Compound	Symmetry	Method	Result
LiMgSbO4	Imma	r2SCAN meta-GGA	hole mass along the a-axis 2.0 m₀; effective mass of holes in the c direction 12 m₀; hole effective mass along the b axis 18 m₀
ScGaO3	P63cm	r2SCAN meta-GGA	effective hole mass parallel to the ab plane 4.2 m₀; effective mass of holes in the c direction 1.7 m₀